formula, symmetry, theory, result
Li₄InBr₅, "P3m1, No. 156", r²SCAN+rVV10, n(In 5s) per atom summed over filled states 1.8; centre of gravity of the occupied In 5s states with respect to the top of the valence band -2.89 eV; n(In 5p) per atom summed over filled states 0.9; n(Br 4p) per atom summed over filled states 5.7; centre of gravity of the occupied Br 4p states with respect to the top of the valence band -2.23 eV
MnCoAs, "Pnma, No. 62", r2SCAN, n(As 4p) per atom summed over filled states 4.0; mean energy of the filled arsenic 4p states measured from the Fermi level -5.04 eV
YAg₅Ga₇, "Imm2, No. 44", r2SCAN, n(Ga 4p) per atom summed over filled states 2.2; mean energy of the filled gallium 4p states measured from the Fermi level -3.67 eV
Na₂Ce₂TiSiO₆(CO₃)₂, "P-1, No. 2", r²SCAN+U, n(Si 3p) per atom summed over filled states 0.8; centre of gravity of the occupied Si 3p states with respect to the top of the valence band -6.22 eV; n(C 2p) per atom summed over filled states 1.4; centre of gravity of the occupied C 2p states with respect to the top of the valence band -8.22 eV; n(O 2p) per atom summed over filled states 4.9; centre of gravity of the occupied O 2p states with respect to the top of the valence band -4.84 eV
La6Si2Te3Se, C2/m, r²SCAN+rVV10, n(La 5d) per atom summed over filled states 2.0; mean energy of the filled lanthanum 5d states measured from the Fermi level -2.63 eV; n(La 4f) per atom summed over filled states 0.2; mean energy of the filled lanthanum 4f states measured from the Fermi level -1.98 eV; n(Si 3p) per atom summed over filled states 3.0; mean energy of the filled silicon 3p states measured from the Fermi level -1.34 eV
CoPd₄Pt₄, "I4/mmm, No. 139", r2SCAN, n(Co 3d) per atom summed over filled states 7.5; mean energy of the filled cobalt 3d states measured from the Fermi level -2.78 eV; n(Pd 4d) per atom summed over filled states 9.2; mean energy of the filled palladium 4d states measured from the Fermi level -2.85 eV; n(Pt 5d) per atom summed over filled states 9.0; mean energy of the filled platinum 5d states measured from the Fermi level -3.24 eV
Mg₄Pd₃Pt₂, "P-3m1, No. 164", r2SCAN, n(Pd 4d) per atom summed over filled states 9.6; mean energy of the filled palladium 4d states measured from the Fermi level -2.81 eV; n(Pt 5d) per atom summed over filled states 9.4; mean energy of the filled platinum 5d states measured from the Fermi level -3.11 eV
Rb₈SnO₆, "P6₃cm, No. 185", r²SCAN+rVV10, n(Rb 4p) per atom summed over filled states 5.9; centre of gravity of the occupied Rb 4p states with respect to the top of the valence band -10.93 eV; n(Sn 5s) per atom summed over filled states 0.7; centre of gravity of the occupied Sn 5s states with respect to the top of the valence band -5.91 eV; n(Sn 5p) per atom summed over filled states 1.1; centre of gravity of the occupied Sn 5p states with respect to the top of the valence band -3.22 eV
Y3AsTe2, Immm, r²SCAN+rVV10, n(Y 4d) per atom summed over filled states 2.1; n(As 4s) per atom summed over filled states 1.5; mean energy of the filled arsenic 4s states measured from the Fermi level -11.52 eV; n(As 4p) per atom summed over filled states 3.9; mean energy of the filled arsenic 4p states measured from the Fermi level -3.43 eV; n(Te 5s) per atom summed over filled states 1.6
Ca₃PdSn₃Ge₂, "P-62m, No. 189", r2SCAN, n(Pd 4d) per atom summed over filled states 9.4; mean energy of the filled palladium 4d states measured from the Fermi level -3.51 eV; n(Sn 5s) per atom summed over filled states 1.5; mean energy of the filled tin 5s states measured from the Fermi level -7.46 eV; n(Sn 5p) per atom summed over filled states 2.9; mean energy of the filled tin 5p states measured from the Fermi level -3.26 eV
La₂IrCu₂, "C2/m, No. 12", r2SCAN, n(La 5d) per atom summed over filled states 2.2; mean energy of the filled lanthanum 5d states measured from the Fermi level -2.31 eV; n(La 4f) per atom summed over filled states 0.2; mean energy of the filled lanthanum 4f states measured from the Fermi level -1.98 eV; n(Ir 5d) per atom summed over filled states 8.1; mean energy of the filled iridium 5d states measured from the Fermi level -2.48 eV
Mg₃₀CrVO₃₂, "P4/mmm, No. 123", r²SCAN+U, n(Cr 3d) per atom summed over filled states 4.5; centre of gravity of the occupied Cr 3d states with respect to the top of the valence band -2.75 eV; n(V 3d) per atom summed over filled states 3.6; centre of gravity of the occupied V 3d states with respect to the top of the valence band -1.96 eV; n(O 2p) per atom summed over filled states 5.5; centre of gravity of the occupied O 2p states with respect to the top of the valence band -5.72 eV
TiPdAs, "P-62m, No. 189", r2SCAN, n(As 4p) per atom summed over filled states 3.9; mean energy of the filled arsenic 4p states measured from the Fermi level -4.76 eV
La8PtGa2, C2/m, r2SCAN, n(La 5d) per atom summed over filled states 2.2; mean energy of the filled lanthanum 5d states measured from the Fermi level -1.35 eV; n(La 4f) per atom summed over filled states 0.1; mean energy of the filled lanthanum 4f states measured from the Fermi level -1.09 eV; n(Pt 5d) per atom summed over filled states 8.8; mean energy of the filled platinum 5d states measured from the Fermi level -3.65 eV
HfTi₂Ni₂Pd₂As₄, "Pm, No. 6", r2SCAN, n(Hf 5d) per atom summed over filled states 3.1; mean energy of the filled hafnium 5d states measured from the Fermi level -3.28 eV; n(Ti 3d) per atom summed over filled states 2.9; mean energy of the filled titanium 3d states measured from the Fermi level -2.30 eV; n(Ni 3d) per atom summed over filled states 8.9; mean energy of the filled nickel 3d states measured from the Fermi level -2.33 eV
Pd₂CuAgAu₄, "P4/mmm, No. 123", r2SCAN, n(Au 5d) per atom summed over filled states 9.8; mean energy of the filled gold 5d states measured from the Fermi level -4.27 eV
SrIr2Zn9, I41/amd, r2SCAN, n(Ir 5d) per atom summed over filled states 8.7; mean energy of the filled iridium 5d states measured from the Fermi level -2.57 eV; n(Zn 3d) per atom summed over filled states 10; mean energy of the filled zinc 3d states measured from the Fermi level -7.53 eV
BaSb2Te4, Cmcm, r²SCAN+rVV10, n(Ba 5p) per atom summed over filled states 6.0; centre of gravity of the occupied Ba 5p states with respect to the top of the valence band -13.45 eV; n(Sb 5s) per atom summed over filled states 1.9; centre of gravity of the occupied Sb 5s states with respect to the top of the valence band -8.86 eV; n(Sb 5p) per atom summed over filled states 2.7; n(Te 5s) per atom summed over filled states 1.9
Sc₄Co₂PtZn, "R-3m, No. 166", r2SCAN, n(Sc 3d) per atom summed over filled states 2.0; mean energy of the filled scandium 3d states measured from the Fermi level -1.98 eV; n(Co 3d) per atom summed over filled states 7.8; mean energy of the filled cobalt 3d states measured from the Fermi level -1.98 eV; n(Pt 5d) per atom summed over filled states 8.9; mean energy of the filled platinum 5d states measured from the Fermi level -4.10 eV
Hf2TiAuN, P4/mmm, r2SCAN, n(Hf 5d) per atom summed over filled states 2.9; mean energy of the filled hafnium 5d states measured from the Fermi level -2.80 eV; n(Ti 3d) per atom summed over filled states 2.8; mean energy of the filled titanium 3d states measured from the Fermi level -1.94 eV; n(Au 5d) per atom summed over filled states 9.4; mean energy of the filled gold 5d states measured from the Fermi level -5.30 eV
YAgZnGa₂, "I-4m2, No. 119", r2SCAN, n(Ga 4s) per atom summed over filled states 1.2; mean energy of the filled gallium 4s states measured from the Fermi level -6.94 eV; n(Ga 4p) per atom summed over filled states 2.8; mean energy of the filled gallium 4p states measured from the Fermi level -2.81 eV
NbPtCu₄, "F-43m, No. 216", r2SCAN, n(Nb 4d) per atom summed over filled states 4.4; mean energy of the filled niobium 4d states measured from the Fermi level -3.01 eV; n(Pt 5d) per atom summed over filled states 9.0; mean energy of the filled platinum 5d states measured from the Fermi level -3.77 eV; n(Cu 3d) per atom summed over filled states 9.7; mean energy of the filled copper 3d states measured from the Fermi level -3.39 eV
Gd2WO6, C2/c, r2SCAN, n(O 2p) per atom summed over filled states 4.8; centre of gravity of the occupied O 2p states with respect to the top of the valence band -2.74 eV
La2(SO4)3, R-3c, r2SCAN, n(O 2p) per atom summed over filled states 4.8; centre of gravity of the occupied O 2p states with respect to the top of the valence band -2.44 eV
Ca2Zn12Ga5, R-3m, r2SCAN, n(Zn 3d) per atom summed over filled states 10; mean energy of the filled zinc 3d states measured from the Fermi level -8.00 eV; n(Ga 4s) per atom summed over filled states 1.4; mean energy of the filled gallium 4s states measured from the Fermi level -6.86 eV; n(Ga 4p) per atom summed over filled states 3.0; mean energy of the filled gallium 4p states measured from the Fermi level -4.18 eV
C₁₄H₈Br₂O₂, "P2₁2₁2, No. 18", r²SCAN+rVV10, n(C 2p) per atom summed over filled states 2.7; centre of gravity of the occupied C 2p states with respect to the top of the valence band -4.95 eV; n(H 1s) per atom summed over filled states 0.7; centre of gravity of the occupied H 1s states with respect to the top of the valence band -5.84 eV; n(O 2p) per atom summed over filled states 4.6; centre of gravity of the occupied O 2p states with respect to the top of the valence band -3.68 eV
Na2Rh2GeSe6, C2/m, r2SCAN, n(Rh 4d) per atom summed over filled states 7.9; centre of gravity of the occupied Rh 4d states with respect to the top of the valence band -2.16 eV; n(Ge 4s) per atom summed over filled states 1.4; centre of gravity of the occupied Ge 4s states with respect to the top of the valence band -8.38 eV; n(Ge 4p) per atom summed over filled states 2.2; n(Se 4p) per atom summed over filled states 4.5
CsRb₂SiF₇, "P4/mbm, No. 127", r2SCAN, n(F 2p) per atom summed over filled states 5.7; centre of gravity of the occupied F 2p states with respect to the top of the valence band -3.01 eV
La₄Bi₃As, "Cmmm, No. 65", r²SCAN+rVV10, n(La 5d) per atom summed over filled states 1.9; n(La 4f) per atom summed over filled states 0.2; mean energy of the filled lanthanum 4f states measured from the Fermi level -1.18 eV; n(Bi 6s) per atom summed over filled states 1.6; mean energy of the filled bismuth 6s states measured from the Fermi level -10.16 eV; n(Bi 6p) per atom summed over filled states 3.7
Rb₂BaSnTe₄, "I-42m, No. 121", r²SCAN+rVV10, n(Sn 5p) per atom summed over filled states 2.3; n(Te 5s) per atom summed over filled states 1.8; centre of gravity of the occupied Te 5s states with respect to the top of the valence band -9.91 eV; n(Te 5p) per atom summed over filled states 4.9; centre of gravity of the occupied Te 5p states with respect to the top of the valence band -1.19 eV
Mg3In4Sn4, C2/m, r2SCAN, n(In 5s) per atom summed over filled states 1.3; mean energy of the filled indium 5s states measured from the Fermi level -5.02 eV; n(In 5p) per atom summed over filled states 2.0; mean energy of the filled indium 5p states measured from the Fermi level -3.30 eV; n(Sn 5s) per atom summed over filled states 1.6; mean energy of the filled tin 5s states measured from the Fermi level -7.04 eV
cubic barium chloride, "Fm-3m, No. 225", r²SCAN+rVV10, n(Ba 5p) per atom summed over filled states 6.0; centre of gravity of the occupied Ba 5p states with respect to the top of the valence band -10.21 eV; n(Cl 3p) per atom summed over filled states 5.8; centre of gravity of the occupied Cl 3p states with respect to the top of the valence band -0.90 eV